rev-vdW-DF2 run on dissociation of adsorbed CH3C(CH3)CH3 into adsorbed CH3C(CH2)CH3 and H on Ru(0001) (remark: the saddle is mainly another motion than the bond's breaking) finished: C-H separation at the saddle point for the dissociating bond = 1.16 Å, imaginary frequency of the transition state (magnitude, rigid slab) = 170 cm^-1, q_ads(TS), net Bader charge = -0.13 e, zero-point energy contribution to the forward activation barrier = -0.05 eV
rev-vdW-DF2 run on the reaction (EtCp)* + O* → cyclo[C(CHCH3)CHCHCHCH]* + OH* on Ir(111) (remark: the barrier may be too low, as DFT didn't follow the whole path) finished: C-H separation at the saddle point for the dissociating bond = 1.43 Å, TS H···O distance (bond formation) = 1.15 Å, imaginary frequency of the transition state (magnitude, rigid slab) = 870 cm^-1, q_ads(TS), net Bader charge = -0.67 e, zero-point energy contribution to the forward activation barrier = -0.14 eV
rev-vdW-DF2 run on dissociation of adsorbed CH3CC into adsorbed CH2CC and H on Mo(110) finished: C-H separation at the saddle point for the dissociating bond = 1.63 Å, imaginary frequency of the transition state (magnitude, rigid slab) = 980 cm^-1, q_ads(TS), net Bader charge = -1.43 e, zero-point energy contribution to the forward activation barrier = -0.17 eV
rev-vdW-DF2 run on reaction cyclo[CH2CH2CH2CHCHCH]* → chd* + H* on Si-terminated C54-TiSi2(111), chd: 1,3-cyclohexadiene finished: C-H separation at the saddle point for the dissociating bond = 1.77 Å, imaginary frequency of the transition state (magnitude, rigid slab) = 624 cm^-1, q_ads(TS), net Bader charge = -0.66 e, zero-point energy contribution to the forward activation barrier = -0.19 eV
rev-vdW-DF2 run on elementary step C2H2* + * → CHC* + H* on TaSi2(10-12) with Si termination finished: C-H separation at the saddle point for the dissociating bond = 1.50 Å, imaginary frequency of the transition state (magnitude, rigid slab) = 931 cm^-1, q_ads(TS), net Bader charge = -2.15 e, zero-point energy contribution to the forward activation barrier = -0.16 eV
rev-vdW-DF2 run on dissociation of adsorbed CH2CHCH into adsorbed CHCHCH and H on Rh(211) finished: C-H separation at the saddle point for the dissociating bond = 1.45 Å, imaginary frequency of the transition state (magnitude, rigid slab) = 770 cm^-1, q_ads(TS), net Bader charge = -0.34 e, zero-point energy contribution to the forward activation barrier = -0.16 eV
rev-vdW-DF2 run on the reaction CH3C(CH3)NCCH3* → CH3C(CH2)NCCH3* + H* on Al-terminated θ-CuAl2(001) finished: C-H separation at the saddle point for the dissociating bond = 1.76 Å, imaginary frequency of the transition state (magnitude, rigid slab) = 652 cm^-1, q_ads(TS), net Bader charge = -2.23 e, zero-point energy contribution to the forward activation barrier = -0.20 eV
rev-vdW-DF2 run on reaction Ni(acac)2* → Ni(CH3C(O)CC(CH3)O)(acac)* + H* on Al/Ni-terminated NiAl(110) precovered with 7.3 CH3 per nm², 1.64 nm² cell, acac: acetylacetonate finished: C-H separation at the saddle point for the dissociating bond = 1.66 Å, imaginary frequency of the transition state (magnitude, rigid slab) = 852 cm^-1, q_ads(TS), net Bader charge = -1.45 e, zero-point energy contribution to the forward activation barrier = -0.18 eV
rev-vdW-DF2 run on decomposition of adsorbed CH2 to adsorbed CH and adsorbed H on silicon-terminated CoSi2(111) with 16.1 preadsorbed silicon atoms per square nanometer, cell cross-section 1.12 nm^2 finished: C-H separation at the saddle point for the dissociating bond = 1.91 Å, imaginary frequency of the transition state (magnitude, rigid slab) = 834 cm^-1, q_ads(TS), net Bader charge = -1.79 e, zero-point energy contribution to the forward activation barrier = -0.17 eV
rev-vdW-DF2 run on surface step Ni(CH2CHCH2)2* + O* → Ni(CH2CHCH2)(CH2CHCH)* + OH* on the (111) face of nickel finished: C-H separation at the saddle point for the dissociating bond = 1.44 Å, TS H···O distance (bond formation) = 1.27 Å, imaginary frequency of the transition state (magnitude, rigid slab) = 1553 cm^-1, q_ads(TS), net Bader charge = -1.16 e, zero-point energy contribution to the forward activation barrier = -0.16 eV
rev-vdW-DF2 run on CH2NH* → CHNH* + H* on Ni/Si-terminated NiSi(111) finished: C-H separation at the saddle point for the dissociating bond = 1.59 Å, imaginary frequency of the transition state (magnitude, rigid slab) = 682 cm^-1, q_ads(TS), net Bader charge = -1.48 e, zero-point energy contribution to the forward activation barrier = -0.16 eV
rev-vdW-DF2 run on elementary step CH3CH2CH* + * → CH3CH2C* + H* on Mo3Si(110) with Si termination finished: C-H separation at the saddle point for the dissociating bond = 1.76 Å, imaginary frequency of the transition state (magnitude, rigid slab) = 559 cm^-1, q_ads(TS), net Bader charge = -1.20 e, zero-point energy contribution to the forward activation barrier = -0.13 eV
rev-vdW-DF2 run on dissociation of adsorbed CHNH2 into adsorbed CNH2 and H on Co(0001) (remark: the program warned about an electronic state) finished: C-H separation at the saddle point for the dissociating bond = 1.43 Å, imaginary frequency of the transition state (magnitude, rigid slab) = 532 cm^-1, q_ads(TS), net Bader charge = -0.29 e, zero-point energy contribution to the forward activation barrier = -0.13 eV
rev-vdW-DF2 run on the reaction CH3OH* → CH2OH* + H* on Al/Sc-terminated Al3Sc(111) finished: C-H separation at the saddle point for the dissociating bond = 1.65 Å, imaginary frequency of the transition state (magnitude, rigid slab) = 953 cm^-1, q_ads(TS), net Bader charge = -0.82 e, zero-point energy contribution to the forward activation barrier = -0.20 eV
rev-vdW-DF2 run on HCN_ads → CN_ads + H_ads on silicon-terminated tetragonal WSi2(112) finished: C-H separation at the saddle point for the dissociating bond = 1.55 Å, imaginary frequency of the transition state (magnitude, rigid slab) = 1219 cm^-1, q_ads(TS), net Bader charge = -1.35 e, zero-point energy contribution to the forward activation barrier = -0.17 eV
rev-vdW-DF2 run on elementary step C2H2* → CHC* + H* on the Ru/Si-terminated (110) surface of RuSi in the CsCl structure type finished: C-H separation at the saddle point for the dissociating bond = 1.57 Å, imaginary frequency of the transition state (magnitude, rigid slab) = 824 cm^-1, q_ads(TS), net Bader charge = -0.97 e, zero-point energy contribution to the forward activation barrier = -0.19 eV
rev-vdW-DF2 run on CH3CNCH3* → CH3CNCH2* + H* on Al/Rh-terminated RhAl(110) finished: C-H separation at the saddle point for the dissociating bond = 1.60 Å, imaginary frequency of the transition state (magnitude, rigid slab) = 836 cm^-1, q_ads(TS), net Bader charge = -1.15 e, zero-point energy contribution to the forward activation barrier = -0.15 eV
rev-vdW-DF2 run on dissociation of CH3N* into CH2N* and H* on Si-terminated hexagonal MoSi2(10-11) finished: C-H separation at the saddle point for the dissociating bond = 1.53 Å, imaginary frequency of the transition state (magnitude, rigid slab) = 836 cm^-1, q_ads(TS), net Bader charge = -1.26 e, zero-point energy contribution to the forward activation barrier = -0.17 eV
rev-vdW-DF2 run on CH3CH(CH3)NCHCHNC(CH3)CH3* → CH3CH(CH3)NCHCHNC(CH2)CH3* + H* on Al/Co-terminated CoAl(110) (remark: the program warned about an electronic state) finished: C-H separation at the saddle point for the dissociating bond = 1.53 Å, imaginary frequency of the transition state (magnitude, rigid slab) = 868 cm^-1, q_ads(TS), net Bader charge = -1.55 e, zero-point energy contribution to the forward activation barrier = -0.19 eV
rev-vdW-DF2 run on surface step CH3CH(CH3)NC(CH3)N* + O* → CH3C(CH3)NC(CH3)N* + OH* on the (111) face of copper finished: C-H separation at the saddle point for the dissociating bond = 1.38 Å, TS H···O distance (bond formation) = 1.21 Å, imaginary frequency of the transition state (magnitude, rigid slab) = 1363 cm^-1, q_ads(TS), net Bader charge = -1.50 e, zero-point energy contribution to the forward activation barrier = -0.17 eV
rev-vdW-DF2 run on formation of adsorbed Cp and H from adsorbed cyclopentadiene on the NbSi2(10-12) slab terminated by silicon (remark: the surface itself rearranges) finished: C-H separation at the saddle point for the dissociating bond = 1.43 Å, imaginary frequency of the transition state (magnitude, rigid slab) = 776 cm^-1, q_ads(TS), net Bader charge = -0.74 e, zero-point energy contribution to the forward activation barrier = -0.16 eV
rev-vdW-DF2 run on CH3C(ads) → CH2C(ads) + H(ads) on Ni-terminated δ-Ni2Si(100) (axes b < a < c) finished: C-H separation at the saddle point for the dissociating bond = 1.81 Å, imaginary frequency of the transition state (magnitude, rigid slab) = 566 cm^-1, q_ads(TS), net Bader charge = -1.01 e, zero-point energy contribution to the forward activation barrier = -0.11 eV
rev-vdW-DF2 run on surface reaction Ta(CH3CH(CH2)CH3)Br4(ads) → Ta(CH3C(CH2)CH3)Br4(ads) + H(ads) on Al-terminated Al3Ta(110) (remark: the barrier may be too low, as DFT didn't follow the whole path) finished: C-H separation at the saddle point for the dissociating bond = 2.02 Å, imaginary frequency of the transition state (magnitude, rigid slab) = 130 cm^-1, q_ads(TS), net Bader charge = -2.48 e, zero-point energy contribution to the forward activation barrier = -0.29 eV